DFT results

| Compound | Symmetry | Case | Theory | Distance from the Zr atom to its nearest neighbour, As (charge +1) [Å] | Displacement of the Zr atom from the lattice site (charge +1) [Å] | Distance from the Zr atom to its nearest neighbour, As (charge 0) [Å] | Displacement of the Zr atom from the lattice site (charge 0) [Å] |
|---|---|---|---|---|---|---|---|
| ordered Ga₀.₈₇₅Al₀.₁₂₅As | F-43m | Zr-for-Ga substitution, an ordered alloy, on the 24g site with 4 As neighbours at a mean 2.46 Å | r²SCAN | 2.60 | 0.13 | 2.61 | 0.05 |